{"compound": "Nb4WC2N3", "space_group": "#187", "system": "neutral antisite Nb on the W sublattice (NbW), cell size N_atoms = 40", "method": "HSE06", "N(E) within ~0.4 eV of EF [states/eV per atom]": 0.274}
{"compound": "Rb2Mg3GeP4", "space_group": "#21", "system": "substitutional S impurity at the P site (SP), 1 in every 16 substituted", "method": "vdW-DF2", "computed ε(lowest unoccupied) − ε(highest occupied) [eV]": 0.055}
{"compound": "ZrSn3Se8", "space_group": "P2/m", "method": "rVV10", "remark": "doubtful: it relaxed to a cell whose proportions differ from the given one's by over 8%; without LO-TO splitting", "ω_max(Γ) [cm⁻¹]": 223}
{"compound": "TiAl2", "space_group": "#59", "method": "PET-MAD-S 1.6 (machine-learned potential)", "formation enthalpy [eV per atom]": -0.20}
{"compound": "LuScC3N6", "space_group": "R3", "method": "HSE06", "V/N [Å^3/atom]": 14.5}
{"compound": "CdI2-type tin(IV) selenide", "experimental value": "band gap = 1.03 eV (n-type)", "method": "TM", "computed widest DOS gap near the Fermi level EF [eV]": 0.777, "computed ε(lowest unoccupied) − ε(highest occupied) [eV]": 0.777}
{"compound": "Ta3Sn", "space_group": "#223", "method": "mBEEF", "N(E) within ~0.4 eV of EF [states/eV per atom]": 0.988}
{"compound": "Bi2AsSe", "space_group": "#166", "method": "HISS", "N(E) within ~0.2 eV of EF [states/eV per atom]": 0.470, "average vF [10⁵ m/s]": 9.811}
{"compound": "Li4Sc3InTe8", "space_group": "#12", "method": "MS0", "remark": "doubtful: it includes the strain energy of another functional's geometry", "mixing energy relative to LiScTe2 and LiInTe2 in the Pnnm structure [meV/atom]": 7.989}
{"compound": "(100) CoGaGe surface", "space_group": "#129", "system": "d_slab = 11.8 Å", "method": "SevenNet-0 (machine-learned potential)", "E_surf [J/m2]": 0.70}
{"compound": "V4Cr4Mo", "space_group": "#8", "method": "SevenNet-l3i5 (machine-learned potential)", "B0 [GPa]": 231}
{"compound": "Ti2NbPd8", "space_group": "#2", "system": "substitutional Cu impurity at the Pd site (CuPd) (site 1 of 4), 1 in every 24 substituted", "method": "HSE06", "remark": "doubtful: it includes the strain energy of another functional's geometry", "substitution energy [eV]": 0.83}
{"compound": "ordered SrZnIn0.5Ga2.5", "space_group": "#5", "method": "r²SCAN", "V/N [Å^3/atom]": 21.4}
{"compound": "Ca2Mg3Au2Ga", "space_group": "#8", "system": "neutral Mg vacancy (VMg) (next to 3 Au, 5 Ca and 4 Mg), cell size N_atoms = 48", "method": "r²SCAN", "mean outward displacement of first-shell atoms from the defect site [Å]": -0.012, "greatest distance moved by any host atom [Å]": 0.183}
{"compound": "(11-20) epsilon-tungsten semicarbide surface", "system": "d_slab = 7.8 Å", "method": "r²SCAN", "N(E) within ~0.2 eV of EF [states/eV per atom]": 0.629}
{"compound": "BaCaZn", "space_group": "C2/m", "method": "PET-MAD-S 1.6 (machine-learned potential)", "remark": "without LO-TO splitting", "ω_max(Γ) [cm⁻¹]": 193}
{"compound": "(101) Ru2PtAl3 surface", "space_group": "#123", "system": "d_slab = 8.6 Å", "method": "HSE06", "vacuum work function [eV]": 3.87}
{"compound": "In3NPSb", "space_group": "#8", "system": "neutral Sb vacancy (VSb) (site 2 of 2), cell size N_atoms = 36", "method": "r²SCAN", "mean outward displacement of first-shell atoms from the defect site [Å]": -0.402, "greatest distance moved by any host atom [Å]": 0.908}
{"compound": "Sr3Sc4O9", "space_group": "#146", "system": "substitutional Y impurity at the Sr site (YSr) (site 3 of 3), 1 in every 6 substituted", "method": "r2SCAN+D3(BJ)-ATM", "substitution energy [eV]": 0.26}
{"compound": "Ca8BiAs3O2", "space_group": "#38", "method": "HSE06", "computed band gap Eg [eV]": 1.89}
{"compound": "TaMo2S6", "space_group": "Cm", "system": "sheet, 1 layer", "method": "vdW-DF3-opt2", "vacuum work function [eV]": 6.04}
{"compound": "(100) CaNi4Sb2 surface", "space_group": "#140", "system": "d_slab = 7.6 Å", "method": "r2SCAN+rVV10", "E_surf [J/m2]": 1.51}
{"compound": "Ba5Sr5Mg2", "space_group": "C2/m", "system": "Na substituting for Sr (13-fold site), 1 in 15", "method": "WC", "remark": "doubtful: it includes the strain energy of another functional's geometry", "substitution energy [eV]": 0.09}
{"compound": "ordered Cd0.5Zn1.5SnO4", "space_group": "#166", "system": "neutral Li in an interstitial position (Li_i), 28-atom supercell, elemental reference states", "method": "PBEsol", "defect formation energy [eV]": -0.72}
{"compound": "Sn2PtS6", "space_group": "#12", "method": "GW (G0W0@r2SCAN)", "computed direct band gap [eV]": 2.490}
{"compound": "CrSb3Se6S2", "space_group": "#12", "method": "r2SCAN+rVV10", "formation enthalpy [eV per atom]": -0.37}
{"compound": "Ta3Ru", "space_group": "Pm-3n", "system": "Fe substituting for Ru, 1 in 8", "method": "r²SCAN", "N(E) within ~0.4 eV of EF [states/eV per atom]": 0.602}
{"compound": "(110) CrCo2Ge Heusler alloy surface", "system": "d_slab = 6.0 Å", "method": "PBEsol+DMFT", "largest paramagnetic-state d-shell local moment at long times [Bohr magnetons]": 3.812, "maximum equal-time d-shell moment [Bohr magnetons]": 3.993}
{"compound": "CsZnInP2", "space_group": "C2/m", "system": "(010) surface, 8.3 Å film", "method": "LDA", "VBM depth below vacuum [eV]": 3.69}
{"compound": "Mg3TaPd4", "space_group": "#123", "method": "PBEsol", "formation enthalpy [eV per atom]": -0.59}
{"compound": "GdAl", "system": "(110) film, about 8 Å thick, with Ga for the outermost Al", "method": "LDA", "N(E) within ~0.2 eV of EF [states/eV per atom]": 1.456, "near-EF spin polarization [%]": -27.43, "maximum local spin moment [Bohr magnetons]": 7.031}
{"compound": "Sc2Ag3", "space_group": "#139", "method": "WC", "computed band gap Eg [eV]": 0.00}